DFT results

formula & theory & remark & result \\
\hline
cubic ScPt(110)/NaTl-type LiGa(100) & r2SCAN+rVV10 & - & work of separation (WoS) 1.93 J/m²; smallest cross-interface atomic separation 2.41 angstrom; work function of ScPt minus that of LiGa -0.0836 eV \\
rock-salt NdTe(100)/rock-salt TbTe(100) & r2SCAN+rVV10 & - & work of separation (WoS) 0.874 J/m²; smallest cross-interface atomic separation 3.17 angstrom; work function of NdTe minus that of TbTe 0.153 eV \\
Cu(001) deposited on YOF(0001) & r2SCAN+rVV10 & this method failed a lab check: a work of adhesion's change between two substrates & interfacial cleavage energy 0.490 J/m²; work of adhesion W$_{ad}$ (at most 2γ_metal) 0.493 J/m²; contact angle θ 139 ° \\
orthorhombic AlInN$_2$(110) [wurtzite (10-10)]/tetragonal ZnGa$_2$S$_4$(100), coincidence cell 2 & r2SCAN+rVV10 & - & work of separation (WoS) 0.398 J/m²; smallest cross-interface atomic separation 1.96 angstrom; interface dipole -0.366 eV \\
rhombohedral RbLaO$_2$(0001)/chalcopyrite AgAlTe$_2$(103) & r2SCAN+rVV10 & - & work of separation (WoS) 0.314 J/m²; smallest cross-interface atomic separation 3.36 angstrom; interface dipole -2.90 eV \\
fcc Ag(111)/aragonite-type LaBO$_3$(011) & r2SCAN+rVV10 & this method failed a lab check: work of separation & work of separation (WoS) 0.563 J/m² \\
Pnnm Pd2B(010) on Fm-3m BaO(100) & r2SCAN+rVV10 & this method failed a lab check: work of separation & work of separation (WoS) 0.950 J/m² \\
R3m MoS2(0001) on Immm CsO(010) & r2SCAN+rVV10 & - & work of separation (WoS) 0.450 J/m²; smallest cross-interface atomic separation 3.28 angstrom; interface dipole 2.45 eV \\